{"formula": "4H-CSi", "case": "W on the Si site (W_Si), 4H polytype, quasi-cubic (k) Si site, charge +2, no free-carrier scattering, 1e20 defects/cm³", "xc": "r2SCAN + T-matrix and Boltzmann transport", "remark": "this method missed its lab check on dopants that give free carriers; the defect's scattering is probably a little low", "in-plane (⊥ c) lattice thermal conductivity at room temperature [W/(m K)]": 131, "lattice contribution to the thermal conductivity in the c direction at room temperature [W/(m K)]": 115}
{"formula": "wurtzite AlN", "sg": "P6_3mc", "case": "Au on the Al site (Au_Al), charge +1, 3 unpaired electrons, no free-carrier scattering, 1e20 defects/cm³", "xc": "HSE06 (partly with r2SCAN force constants) + T-matrix and Boltzmann transport", "remark": "the same calculation in r2SCAN missed its lab check on dopants that give free carriers; the defect's scattering is probably a little low; leaves out scattering by the defect's spin or reorientation; from a small supercell, whose images affect the defect strongly", "in-plane (⊥ c) lattice thermal conductivity at room temperature [W/(m K)]": 111, "lattice contribution to the thermal conductivity in the c direction at room temperature [W/(m K)]": 120}
{"formula": "α-Al2O3", "sg": "R-3c", "case": "Sb on the Al site (Sb_Al), charge -2, Sb relaxed off the site, no free-carrier scattering, averaged over directions", "xc": "PBEsol (partly with r2SCAN force constants) + T-matrix and Boltzmann transport", "remark": "the same calculation in r2SCAN missed its lab check on dopants that give free carriers; the defect's scattering is probably a little low; may not be converged in the phonon mesh; the change in the bonds probably reaches beyond the atoms calculated", "lattice heat conductivity for 1 × 10¹⁷ defects per cubic centimetre at room temperature [W/(m K)]": 36.4, "300 K lattice thermal conductivity at a defect density of 1E18 cm-3 [W/(m K)]": 36.1, "lattice thermal conductivity at room temperature for a defect concentration of 1 × 10¹⁹ cm⁻³ [W/(m K)]": 33.2, "300 K lattice thermal conductivity at a defect density of 1E20 cm-3 [W/(m K)]": 22.3, "κph (T = 300 K, n_def = 1 × 10²¹ cm⁻³) [W/(m K)]": 9.55}
{"formula": "corundum-type Ga2O3", "case": "Ta on the Ga site (Ta_Ga), charge +2, no free-carrier scattering, 1e20 defects/cm³, averaged over directions", "xc": "PBEsol (partly with r2SCAN force constants) + T-matrix and Boltzmann transport", "remark": "the same calculation in r2SCAN missed its lab check on dopants that give free carriers; the defect's scattering is probably a little low", "κL (300 K, boundary MFP 20 nm) [W/(m K)]": 4.97, "κL (300 K, boundary MFP 100 nm) [W/(m K)]": 7.17, "κL (300 K, boundary MFP 1000 nm) [W/(m K)]": 10.2}